{"compound": "La2ZrTiIr2", "space_group": "No. 72", "method": "DFT (r2SCAN)", "Ti–Ir nearest-neighbor distance [Å]": 2.57, "Zr–Ir nearest-neighbor distance [Å]": 2.70, "La–Ir nearest-neighbor distance [Å]": 2.94}
{"compound": "Cu5O4(PO4)2", "space_group": "Pc", "method": "DFT (r2SCAN)", "P–O nearest-neighbor distance [Å]": 1.51, "Cu–O nearest-neighbor distance [Å]": 1.80}
{"compound": "RbCdNpTe3", "space_group": "P21/m", "method": "r²SCAN+rVV10", "Cd–Te nearest-neighbor distance [Å]": 2.78, "Np–Te nearest-neighbor distance [Å]": 3.12, "Rb–Te nearest-neighbor distance [Å]": 3.62}
{"compound": "La8Co3Ni2", "space_group": "No. 12", "method": "DFT (r2SCAN)", "La–Co nearest-neighbor distance [Å]": 2.64, "La–Ni nearest-neighbor distance [Å]": 2.73}
{"compound": "EuZnGe", "space_group": "No. 194", "method": "DFT (r2SCAN)", "Zn–Ge nearest-neighbor distance [Å]": 2.47, "Eu–Zn nearest-neighbor distance [Å]": 3.27}
{"compound": "YMnAlS4", "space_group": "No. 74", "method": "DFT (r2SCAN)", "Al–S nearest-neighbor distance [Å]": 2.29, "Mn–S nearest-neighbor distance [Å]": 2.61, "Y–S nearest-neighbor distance [Å]": 2.70}
{"compound": "Cr2FeIr", "space_group": "No. 71", "method": "DFT (r2SCAN)", "nearest-neighbour spacing d(Cr–Cr) [Å]": 2.59, "Fe–Ir nearest-neighbor distance [Å]": 2.59}
{"compound": "Rb4AgI5", "space_group": "No. 79", "method": "r²SCAN+rVV10", "Ag–I nearest-neighbor distance [Å]": 2.88, "Rb–I nearest-neighbor distance [Å]": 3.49}
{"compound": "Mg3Ga2Cl8", "space_group": "No. 12", "method": "r²SCAN+rVV10", "Mg–Cl nearest-neighbor distance [Å]": 2.47, "Ga–Cl nearest-neighbor distance [Å]": 2.77}
{"compound": "Co2PdPt2", "space_group": "No. 12", "method": "DFT (r2SCAN)", "nearest-neighbour spacing d(Co–Co) [Å]": 2.58, "Co–Pt nearest-neighbor distance [Å]": 2.61, "Pd–Pt nearest-neighbor distance [Å]": 2.68}
{"compound": "SrCa2WN4", "space_group": "No. 31", "method": "DFT (r2SCAN)", "W–N nearest-neighbor distance [Å]": 1.85, "Ca–N nearest-neighbor distance [Å]": 2.28, "Sr–N nearest-neighbor distance [Å]": 2.43}
{"compound": "C12H25Cl3CuN4", "space_group": "R3", "method": "r²SCAN+rVV10", "H–C nearest-neighbor distance [Å]": 1.09, "N–H nearest-neighbor distance [Å]": 1.12, "N–C nearest-neighbor distance [Å]": 1.48, "N–Cu nearest-neighbor distance [Å]": 2.10, "Cu–Cl nearest-neighbor distance [Å]": 2.37}
{"compound": "GaAlBi2", "space_group": "No. 122", "method": "r²SCAN+rVV10", "Ga–Bi nearest-neighbor distance [Å]": 2.74, "Al–Bi nearest-neighbor distance [Å]": 2.75}
{"compound": "La3Ni2Rh4", "space_group": "No. 2", "method": "DFT (r2SCAN)", "Ni–Rh nearest-neighbor distance [Å]": 2.59, "nearest-neighbour spacing d(Ni–Ni) [Å]": 2.60, "La–Rh nearest-neighbor distance [Å]": 2.98}
{"compound": "Bi2ZnPdO6", "space_group": "No. 146", "method": "DFT (r2SCAN)", "Pd–O nearest-neighbor distance [Å]": 2.01, "Zn–O nearest-neighbor distance [Å]": 2.01, "Bi–O nearest-neighbor distance [Å]": 2.31}
{"compound": "rubidium cyanate", "space_group": "No. 46", "method": "DFT (r2SCAN)", "C–N nearest-neighbor distance [Å]": 1.19, "C–O nearest-neighbor distance [Å]": 1.22, "Rb–O nearest-neighbor distance [Å]": 3.05}